First-principles data

Formula	Space group	Method	Result
Ag₇Au₂Al₂	C2/m	r2SCAN	worst-axis ρ0λ 17.1 ×10⁻¹⁶ Ω m²
NiAlSn	F4̄3m	r2SCAN	Ni 3d electron count per atom (filled states) 8.9; EF-referenced center of mass of the occupied Ni 3d partial DOS -2.29 eV; Al 3p electron count per atom (filled states) 2.1; EF-referenced center of mass of the occupied Al 3p partial DOS -4.06 eV; Sn 5s electron count per atom (filled states) 1.3; EF-referenced center of mass of the occupied Sn 5s partial DOS -7.97 eV